Computed values

(cyclopentadienyl)tris(dimethylamido)hafnium adsorbed on amorphous TiO2 with 4.1×10¹⁴ OH/cm² (1.46 nm² cell) was studied in r2SCAN+rVV10 (remark: one patch of a glass that a learned potential made; the adsorbed molecule has a nearly broken bond), where its dipole moment change per cell upon adsorption (positive end outward = positive) equals 0.28 e Å, its shift in the adsorption energy due to zero-point vibrations equals 0.15 eV and its molar entropy of adsorption (harmonic) at 250 °C and 1 bar equals -272 J/(mol K). Within scalar-relativistic LDA, an isolated pair of neutral Ar and Xe atoms (lowest electronic state found, relative to the separate atoms) (remark: the same calculation in r2SCAN missed its lab check on noble gases' repulsion below 80 eV) is found to have an interaction energy at a separation of 3.25 Å of 0.028 eV, an interaction energy at a separation of 3.5 Å of -0.025 eV and an interaction energy at a separation of 3.75 Å of -0.035 eV. Within HSE06 on r2SCAN geometries, GaAs (F-43m) with Si on 3.7% of the As sites (8.1×10²⁰ cm⁻³) (periodic array of neutral dopants, at the undoped r2SCAN lattice, no spin-orbit coupling) (remark: not checked against measurements) is found to have a distance of EF below the VB edge of 0.263 eV and an EC − EF of 1.511 eV. Within DD-r2SCAN, the Sn_Hf-V_O complex in monoclinic HfO2 [P21/c, No. 14] (on the O site with 3 Hf neighbours at a mean 2.08 Å, net spin 1 μB at charge +1 and 0 μB at charge 0) (remark: one charge is never the lowest (negative U)) is found to have a (+/0) charge transition level above the VBM of 3.27 eV and a (+/0) charge transition level below the CBM of 3.31 eV. wurtzite Al0.75Sc0.25N with Zn on 12.5% of the cation sites and compensating vacancies on 4.17% of the N sites (stress-free, one quasi-random Al30Sc12Zn6N46 cell) was studied in r2SCAN+rVV10, where its open-circuit longitudinal sound velocity along the c axis equals 8.25 km s⁻¹. Within ωB97M-V/SMD//B3LYP-D4, the aqueous cleavage of the Si-B bond of Si(OH)3-BH3⁻ (a cluster model of boron-doped silicon) by OH⁻ (3 further explicit waters, etchant at 1 mol/L, dissociative path) (remark: this method missed its lab check; continuum solvation is poor at so high a charge) is found to have a ΔGRC relative to isolated reactants (T = 25 °C) of 13.5 kJ mol⁻¹, a Gibbs energy of the first transition state relative to the separated reactants (Si-B breaks and 2 H transfers, 25 °C) of 138.3 kJ/mol, a ΔG(intermediate) vs. separated reactants (bond broken, site left vacant, 25 °C) of 30.1 kJ mol⁻¹, a ΔG(separated reactants → transition state 2) for forming the Si–O bond at 25 °C of 58.1 kJ mol⁻¹ and a relative free energy of the product complex (PC) at 25 °C, with the sum of the isolated reactants set to zero of -105.0 kJ mol⁻¹. Y in place of Hf paired with a vacancy of O at the 180° domain wall on (110) in polar orthorhombic (Pca21) Hf0.5Zr0.5O2 (with the tetragonal pattern reversed and the polar layers in register, cations ordered in planes that alternate along c, charge +1, defect at (0, 0, 0) and (0.25, -0.25, -0.25) of the non-polar parent's cell, 3-fold O site, one defect per 74 Å² of wall, wall moving with oxygen crossing the cation plane) was studied in r2SCAN+rVV10 (remark: not checked against measurements; depends on the cell's width), where its Eb of the pristine domain wall (same wall area) equals 0.245 eV. Within LAK ΔSCF on r2SCAN geometries, an In atom (neighbours O at 2.11, 2.13, 2.15 and 2.19 Å; H at 1.83 Å; nearest metal Ga at 3.09 Å; 1.83 Å from the defect) at an O vacancy holding one H (charge +1; as H on metal; the missing O was bonded to 1 In and 3 Ga; nearest metals Ga at 2.1 Å, Ga at 2.1 Å, In at 2.2 Å, Ga at 2.4 Å and Ga at 3.2 Å) in amorphous In-Ga mixed oxide with a molar In-to-Ga ratio of 1:2 (remark: not checked against measurements; a learned potential made the glass; without the cell's charged background, about 0.2 eV higher per unit of positive charge) is found to have an In 3d core-level binding energy shift relative to the In average in the defect-free film of 0.26 eV. Within rev-vdW-DF2, the step in which adsorbed MoO2Cl2 and adsorbed SiH3 react to give adsorbed MoO2Cl and adsorbed SiH3Cl on Si-terminated Mo3Si(110) (remark: this method missed its lab check) is found to have an energy barrier measured from the isolated adsorbed reactants of 0.90 eV. N_i in wurtzite GaN [P63mc, No. 186] (charge +2, spin 1/2, about C1 symmetry, nucleus: Ga with 4 N at 1.87 to 2.12 Å, 2.12 Å from the atom with the most spin) was studied in HSE06 hybrid DFT (remark: the isotropic part lacks core polarization), where its smallest-magnitude principal value of the ⁶⁹Ga hyperfine tensor equals -3.95 MHz, its intermediate-magnitude principal value of the ⁶⁹Ga hyperfine tensor equals -9.87 MHz and its ⁶⁹Ga principal hyperfine coupling constant (largest in magnitude) equals -10.2 MHz. (cyclopentadienyl)tris(dimethylamido)hafnium adsorbed on a full inhibitor layer of pivalic acid (bound by tBuCOOH + NH2* → C5H9O2* + NH3; 3.4 per nm²) on a-Si3N4 slab terminated by NH2 (4.3 nm⁻²) and NH (4.3 nm⁻²) (1.16 nm² cell) was studied in transition-state theory on rev-vdW-DF2//r2SCAN+rVV10 (remark: not checked against measurements; one patch of a glass that a learned potential made; the slab has a lower form; with estimated vibrations), where its log10 k_des (k_des in s⁻¹) for desorption of the intact molecule at 150 °C equals 12.4. A Zn atom (bonded to 4 O; 3.15 Å from the defect) at interstitial H (charge +1; as a hydroxyl; nearest metals Zn at 2.5 Å, Zn at 2.5 Å, Zn at 2.5 Å, In at 2.6 Å and Zn at 3.1 Å) in amorphous In-Ga-Zn oxide (In:Ga:Zn = 1:3:6) was studied in r2SCAN meta-GGA (remark: such values missed their lab check; a learned potential made the glass), where its nuclear quadrupole coupling constant C_Q of ⁶⁷Zn equals -16.6 MHz and its quadrupolar asymmetry equals 0.71. Within scalar-relativistic MP2, an isolated neutral Ni–Nb atom pair (lowest electronic state found, head-on collision, by centre-of-mass energy) (remark: not checked against measurements) is found to have an apsis of the collision at 1000 eV of 0.601 Å and an apsis of the collision at 3000 eV of 0.4215 Å. the reaction H2* → 2 H* on Mo(321) precovered with 16.2 Si per nm² (1.11 nm² cell) was studied in optB88-vdW//rev-vdW-DF2 (remark: the same calculation in rev-vdW-DF2 missed its lab check on clean surfaces' barriers), where its ETS − EIS, with the adsorbed reactant as initial state equals 0.75 eV, its activation barrier for the back reaction starting from separately adsorbed products equals 1.02 eV and its TS energy vs. gas-phase reactant equals 0.66 eV. Within HSE06 on r2SCAN geometries, 4H-SiC (P63mc) doped with arsenic to 1.3×10²¹ cm⁻³ (2.78% of the silicon sites) (periodic array of neutral dopants, site beside 4 C (quasi-cubic), at the undoped r2SCAN lattice, site symmetry 3m, no spin-orbit coupling) (remark: not checked against measurements; another form is close in energy, and other methods may prefer it) is found to have a Fermi energy measured from the bottom of the conduction band in the dopant-free host with as many added electrons and a uniform neutralizing background of 0.384 eV. LaCu2 [P6/mmm, No. 191] (r2SCAN structure) was studied in HSE06 hybrid DFT, where its mean Fermi velocity vF equals 7.30 ×10⁵ m/s.